DFT results

## triclinic silica in #1, neutral B interstitial (B(i)), 24-atom cell
PBEsol+D3(BJ) results
net spin magnetization integrated over the cell: 1 μB
max. atomic spin moment ms: 0.340 μB

## Sc5InN6 in Pmmm, neutral N interstitial, 48-atom cell
rev-vdW-DF2 results
net spin magnetization integrated over the cell: 1 μB
max. atomic spin moment ms: 0.218 μB

## trigonal ZnCd2Se3 in #156, Ag at the Cd position (Ag(Cd)) (site 2 of 2), 1 in 8
PBEsol results
remark: doubtful: the moment doesn't fit the electron count, so bands are partly filled on this k-mesh
net spin magnetization integrated over the cell: 0.545 μB
max. atomic spin moment ms: 0.078 μB

## trigonal GaInScN3 in #164, Ti at the Sc position (Ti(Sc)), 1 in 8
r2SCAN results
remark: doubtful: the moment doesn't fit the electron count, so bands are partly filled on this k-mesh
net spin magnetization integrated over the cell: 0.812 μB
max. atomic spin moment ms: 0.528 μB